monoclinic Ca2FeIrO6 (C2/m) was studied in r2SCAN+U, where its shortest Ir–O distance equals 1.96 Å, its shortest Fe–O distance equals 1.99 Å and its shortest Ca–O distance equals 2.31 Å.
cubic Ba2NiCuZn6 (Fm-3m) was studied in DFT (r2SCAN), where its ε″ (interband, 0.5 eV) equals 8.7, its ε″ (interband, 0.75 eV) equals 27, its ε″ (interband, 1 eV) equals 10, its ε″ (interband, 1.25 eV) equals 8.9, its ε″ (interband, 1.5 eV) equals 11 and its ε″ (interband, 2 eV) equals 27.